RPBE//rev-vdW-DF2 gives the surface reaction MoO(N(CH3)2)(ads) → MoO(ads) + N(CH3)2(ads) on Mo(321) (remark: this method puts whole depositions too far uphill) a ΔE of reaction with adsorbates at infinite separation of -0.71 eV.
transition-state theory on optB88-vdW//r2SCAN+rVV10 gives bis(ethylbenzene)molybdenum adsorbed on a full inhibitor layer of (dimethylamino)trimethylsilane (bound by SiMe3(NMe2) + H* → SiC3H9* + C2H7N; 2.8 per nm²) on amorphous SiO2 with 4.1 OH per nm² (1.45 nm² cell) (remark: not checked against measurements; one patch of a glass that a learned potential made; the slab has a lower form; with estimated vibrations) an Arrhenius activation energy for molecular desorption (250 °C) of 0.86 eV, a log10 of the molecular desorption rate constant in s⁻¹ at 150 °C of 8.2, a log10 of the molecular desorption rate constant in s⁻¹ at 250 °C of 10.1 and a log10 of the molecular desorption rate constant in s⁻¹ at 350 °C of 11.5.
CCSD(T)//ωB97X-D3(BJ) predicts that gaseous SiMe(CF3) (name: methyl(trifluoromethyl)silicon) (remark: not checked against measurements) has a VIE of 9.51 eV, an IE_ad of 9.00 eV, a VEA of 1.18 eV and a vertical electron detachment energy of the anion of 1.49 eV.
rev-vdW-DF2 gives an ordered monolayer of the amine C10H6F17N (R-NH2 → RNH2*, R = 1H,1H,2H,2H-perfluorodecyl) on bare Cu2O(111) surface (2.15 molecules per nm², 2 per cell) (remark: not checked against measurements; a non-stoichiometric surface may be more stable; includes a rearrangement of the surface) a reaction energy per molecule relative to the uncoated surface and gas-phase molecules (negative = favorable) of -2.25 eV and an energy change per unit area on reaction of the gas with the uncoated surface (negative if energy is released) of -4.8 eV/nm².
HSE06 on r2SCAN+rVV10 geometries gives a vacuum-separated HfO2 (110) slab containing 8 cation planes and constructed from the non-centrosymmetric orthorhombic structure (space group Pca2_1) (polar axis c, with 3 × (O replaced by NH) on each face per 36 Å² cell) (remark: this method missed its lab check; sensitive to the arrangement of H; the k-mesh can miss a band edge) an ionisation energy from the bulk band edge (mean of both faces) of 6.87 eV.
DD-PBE0 on HSE06 geometries gives the iron interstitial in 4H-CSi (4H polytype, charge 0, spin 1, about C3v symmetry, nucleus: Si with 4 C at 1.81 to 1.89 Å, 3.86 Å from the atom with the most spin, mean of 3 alike) (remark: the isotropic part lacks core polarization) a ²⁹Si Fermi contact term of -12.4 MHz and a b(²⁹Si) (A∥ = a + 2b) of -1.20 MHz.
RPBE//r2SCAN+rVV10 predicts that a full inhibitor layer of benzoic acid (bound by PhCOOH → C7H5O2* + ½ H2) on bare tungsten(110) (1.48 nm² cell, 2.0 molecules per nm²) (remark: r2SCAN+rVV10 missed its lab check on layers' densities and losses) has a mean reaction energy per molecule of -1.75 eV and a ΔE_rxn for re-adsorbing the most weakly bound molecule of -1.70 eV.
B2GP-PLYP-D3(BJ)//ωB97X-D3(BJ) gives IrBr(CO) → IrBr + CO (gas phase) (remark: not checked against measurements) an energy required to break the bond at T = 0 K of 2.66 eV.
r2SCAN+rVV10 gives a vacuum-separated Hf0.5Zr0.5O2 (101) slab containing 8 cation planes and constructed from the non-centrosymmetric orthorhombic structure (space group Pca2_1) (polar axis c, Hf and Zr in alternate planes, with 2 H2O taken up on each face per 37 Å² cell) (remark: the same calculation in HSE06 missed its lab check; it may have no barrier to the lower form; sensitive to the arrangement of H; only metastable; the k-mesh can miss a band edge) an ionization energy (IE) from the bulk VBM at the face with positive polarization charge of 4.90 eV and a depth of the bulk valence band maximum below the vacuum level of the negative polar face of 7.89 eV.
r2SCAN ΔSCF on r2SCAN+rVV10 geometries predicts that a C atom (bonded to 2 H and 2 C; C-C 1.51 to 1.52 Å) of gaseous butanol (BuOH) (isolated molecule) has a C 1s BE (vs. E_vac, one-point calibration to experiment) of 290.48 eV, a ΔEB(C 1s) relative to C bound to 4 H in CH4(g) of -0.36 eV, a C 1s BE shift, initial-state part (reference: C bonded to 4 H in gas-phase CH4) of 0.37 eV and a final-state term of ΔBE(C 1s) vs. gas-phase CH4 (reference C bonded to 4 H) of -0.73 eV.
LAK on r2SCAN geometries predicts that a Zn atom (bonded to 4 O; 3.59 Å from the defect) at an O vacancy (charge 0; the missing O was bonded to 3 Ga; nearest metals Ga at 1.6 Å, Ga at 1.6 Å, Ga at 2.4 Å, Ga at 3.2 Å and Zn at 3.4 Å) in amorphous In-Ga-Zn oxide (In:Ga:Zn = 1:2:1) (remark: such values missed their lab check; a learned potential made the glass) has a C_Q (e²qQ/h) of ⁶⁷Zn of 12.1 MHz.
RPBE//rev-vdW-DF2 gives the decomposition step of surface-bound cyclic CH(SiCl)CHCHCHCH to cyclic CH(Si)CHCHCHCH plus adsorbed Cl on Co/Si-terminated CoSi(100) (remark: the saddle has no imaginary mode on a rigid slab; the saddle is mainly another motion than the bond's breaking) an intrinsic activation energy of the surface step, from the adsorbed reactant of 0.44 eV.
rev-vdW-DF2//r2SCAN+rVV10 gives N2O adsorbed on Si(110), with one H on each top Si atom (coverage 0.80 per nm², intact) (remark: not checked against measurements; at best metastable, as a reacted form is lower in r2SCAN+rVV10) an E_slab+ads − E_slab − E_ads,free of -0.13 eV.
scalar-relativistic r2SCAN predicts that a single gas-phase pair of neutral Fe and As atoms (lowest electronic state found, spin-unrestricted) has a net number of unpaired electrons at 0.25 Å of 1, a net number of unpaired electrons at 0.3 Å of 3, a net number of unpaired electrons at 0.35 Å of 1, a net number of unpaired electrons at 0.4 Å of 1, a net number of unpaired electrons at 0.45 Å of 1 and a net number of unpaired electrons at 0.5 Å of 1.
r2SCAN meta-GGA predicts that Al0.75Sc0.25N with 16.7% cation-site La doping in the layered-hexagonal (h-BN-type) phase, layers held planar (clamped to the wurtzite phase's (0001) plane at +2% biaxial strain, one quasi-random Al28Sc12La8N48 cell) (remark: not checked against measurements) has a relative energy with respect to the wurtzite film of 225.7 meV per formula unit.
scalar-relativistic LDA predicts that a single gas-phase pair of neutral Sc and Zr atoms (lowest electronic state found, spin-unrestricted) (remark: unlike r2SCAN's) has a net number of unpaired electrons at 2.2 Å of 1.
rev-vdW-DF2 gives the reaction Al(N(CH3)2)2(Cp)* → Al(N(CH3)2)(Cp)* + N(CH3)2* on Al-terminated Al3Ti(110) a dTS(Al-N), breaking bond of 2.97 Å, a transition-state imaginary-mode wavenumber with immobile slab atoms, sign dropped of 129 1/cm, a Bader charge on the adsorbate in the transition state (net) of -1.47 e and a change in forward activation energy on including zero-point energy of -0.05 eV.
PBE0-D3(BJ) predicts that gaseous MoO2Cl2(SMe2) has a molecular dipole moment of 5.54 D, a HOMO energy level of -8.10 eV, a calculated HOMO–LUMO gap of 4.79 eV, a ZPE correction to the electronic energy of 229.2 kJ mol⁻¹, a standard entropy S° at 298 K of 459 J/(mol K) and a harmonic wavenumber of the strongest infrared band of 998 1/cm.
B2GP-PLYP-D3(BJ)//ωB97X-D3(BJ) gives the gas-phase dissociative ionization e⁻ + Rh(NMe2)3 → Rh(NMe2)2⁺ + NMe2 + 2 e⁻ (remark: not checked against measurements; the double hybrid and the other functionals disagree; a ground state's spin is unsure) a 0 K thermochemical limit for the reaction of 9.88 eV.
HISS gives an O vacancy in amorphous In-Ga-Zn oxide (In:Ga:Zn = 1:1:2) (162-atom sample no. 1) (remark: a learned potential made the glass; not checked against measurements; corrected for the glass's own relaxation) an EC − ε(+2/0) with each charge state at its lowest-energy site of 0.39 eV.
r2SCAN meta-GGA predicts that the Rh vacancy on Rh-terminated Pnma Rh2Si(100) (ideal cut, lowest-energy termination) (remark: this method missed its lab check on pure metals' adatoms; a lower form of the defect may exist) has a migration barrier parallel to [010] of 0.43 eV and an E_f + Em, diffusion ∥ [010], stoichiometric, 300 °C of 0.70 eV.
HSE06 (partly with r2SCAN force constants) + T-matrix and Boltzmann transport predicts that a nickel atom occupying a boron lattice site in cubic AsB (charge -1, 2 unpaired electrons, no free-carrier scattering, 1e20 defects/cm³) (remark: the same calculation in r2SCAN missed its lab check on dopants that give free carriers; leaves out scattering by the defect's spin or reorientation; from a small supercell, whose images affect the defect strongly; rough, as an atom is too loosely held to be harmonic) has a relative decrease in lattice thermal conductivity κL at room temperature of 95 % and a defect-induced thermal resistivity at room temperature of 12 m K/kW.
r2SCAN+rVV10 predicts that Al-doped rutile TiO2 with 1 Al replacing Ti and 1 interstitial H per 8 formula units (lowest arrangement found, (001) film at -2% biaxial strain, space group P1) (remark: not checked against measurements) has a Ti-site ECoN of 5.8, a largest deviation of Ti from its ideal lattice site of 0.22 Å, a largest deviation of O from its ideal lattice site of 0.24 Å, an average bond length at the H sites of 0.984 Å, a minimum H bond distance d_min of 0.984 Å and a H-site ECoN of 1.
r2SCAN meta-GGA predicts that a Ga atom (bonded to 4 O; 3.45 Å from the defect) at an O vacancy (charge 0; the missing O was bonded to 1 In, 1 Ga and 2 Zn; nearest metals In at 1.6 Å, Zn at 1.8 Å, Ga at 2.3 Å, Zn at 2.8 Å and Ga at 3.4 Å) in amorphous InGaZnO4 (cooled at 270 K/ps) (remark: such values missed their lab check; a learned potential made the glass) has a C_Q(⁷¹Ga) of 13.7 MHz and a quadrupole asymmetry parameter η of 0.46.